Calculated properties

| Formula | Symmetry | Case | Method | Theoretical smallest direct gap [eV] |
|---|---|---|---|---|
| SnB₂TiS₆ | R3̄, #148 | +1% biaxial (0001) strain at constant perpendicular cell length | PBEsol | 0.382 |